1. ordered Ga₀.₅Al₀.₅IrTe₄ in P2/m, monoclinic: r2SCAN+rVV10 shear modulus 28 GPa, Young's modulus E 72 GPa
2. ordered Mg₀.₂Cd₀.₈O in C2/m, monoclinic: DFT-r2SCAN shear modulus 60 GPa, Young's modulus E 159 GPa
3. BiMgO₃ in R3, rhombohedral: DFT-r2SCAN shear modulus 59 GPa, Young's modulus E 152 GPa
4. Zr4C3 in I4132: DFT-r2SCAN shear modulus 123 GPa, Young's modulus E 300 GPa